Computed values

zinc-blende SiGe (space group F-43m), Cu on Si's site, an ordered alloy, charge 0, spin 1/2, about Cs symmetry, nucleus: Ge with 4 Si at 2.40 to 2.41 Å, 3.95 Å from the atom with the most spin by DD-PBE0 on HSE06 geometries (remark: not the lowest state that a search found; not HSE06's ground state; probably depends on the cell's size; a mean over unlike nuclei or directions; sensitive to the k-mesh; rough, as it's sensitive to the k-mesh; the isotropic part lacks core polarization) → isotropic hyperfine coupling A<sub>iso</sub> of the ⁷³Ge nucleus -5.21 MHz, ⁷³Ge axial hyperfine parameter b (defined by A∥ = a + 2b) -1.89 MHz
wurtzite AlN (space group P63mc), Ge on N's site, charge 0, spin 1/2, about C1 symmetry, nucleus: Ge with 4 Al at 2.24 to 2.28 Å, part of the defect and with the most spin by DD-PBE0 on HSE06 geometries (remark: the isotropic part lacks core polarization) → isotropic hyperfine coupling A<sub>iso</sub> of the ⁷³Ge nucleus 17.3 MHz, ⁷³Ge axial hyperfine parameter b (defined by A∥ = a + 2b) -31.9 MHz
diamond-cubic Ge, single vacancy, at the measured lattice, charge -1, spin 1/2, about Cs symmetry, nucleus: Ge with 3 Ge at 2.51 to 2.53 Å, 3.35 Å from the atom with the most spin by DD-PBE0 on HSE06 geometries (remark: probably depends on the cell's size; sensitive to the k-mesh; rough, as it's sensitive to the k-mesh; the isotropic part lacks core polarization) → isotropic hyperfine coupling A<sub>iso</sub> of the ⁷³Ge nucleus -9.43 MHz, ⁷³Ge axial hyperfine parameter b (defined by A∥ = a + 2b) 0.13 MHz
alpha-quartz GeO<sub>2</sub> (space group P3<sub>1</sub>21, #152), H interstitial, charge 0, spin 1/2, about C1 symmetry, nucleus: Ge with 3 O at 1.78 to 1.82 Å, with the most spin by PBEsol on HSE06 geometries (remark: this charge is never the stable one; the isotropic part lacks core polarization) → isotropic hyperfine coupling A<sub>iso</sub> of the ⁷³Ge nucleus -667 MHz, ⁷³Ge axial hyperfine parameter b (defined by A∥ = a + 2b) -12.2 MHz
alpha-Al<sub>2</sub>O<sub>3</sub> (space group R-3c, #167), Ge–vacancy defect pair (Ge<sub>Al</sub>–V<sub>O</sub>), charge -2, spin 1/2, about C1 symmetry, nucleus: Ge with 2 O at 2.13 to 2.41 Å and 2 Al at 2.34 to 2.36 Å, part of the defect and with the most spin by PBEsol on HSE06 geometries (remark: the isotropic part lacks core polarization) → isotropic hyperfine coupling A<sub>iso</sub> of the ⁷³Ge nucleus -399 MHz, ⁷³Ge axial hyperfine parameter b (defined by A∥ = a + 2b) -25.8 MHz
diamond cubic Si (space group Fd-3m, #227), Ge–N defect pair (Ge<sub>Si</sub>–N<sub>Si</sub>), charge 0, spin 1/2, about C3v symmetry, nucleus: Ge with 3 Si at 2.37 Å, part of the defect and with the most spin by HSE06 (remark: sensitive to the k-mesh; the isotropic part lacks core polarization) → isotropic hyperfine coupling A<sub>iso</sub> of the ⁷³Ge nucleus -105 MHz, ⁷³Ge axial hyperfine parameter b (defined by A∥ = a + 2b) -25.0 MHz
β-Si<sub>3</sub>N<sub>4</sub>, Ge–H defect pair (Ge<sub>Si</sub>–H<sub>i</sub>), charge 0, spin 1/2, about Cs symmetry, nucleus: Ge with 3 N at 1.85 to 1.88 Å, part of the defect and with the most spin by HSE06 (remark: this charge is never the stable one; the isotropic part lacks core polarization) → isotropic hyperfine coupling A<sub>iso</sub> of the ⁷³Ge nucleus -552 MHz, ⁷³Ge axial hyperfine parameter b (defined by A∥ = a + 2b) -21.6 MHz
monoclinic ZrO<sub>2</sub>, Ge dopant on a Zr site, charge +1, spin 1/2, about C1 symmetry, nucleus: Ge with 6 O at 1.85 to 2.18 Å, part of the defect, 2.88 Å from the atom with the most spin by HSE06 (remark: the isotropic part lacks core polarization) → isotropic hyperfine coupling A<sub>iso</sub> of the ⁷³Ge nucleus -0.44 MHz, ⁷³Ge axial hyperfine parameter b (defined by A∥ = a + 2b) -0.09 MHz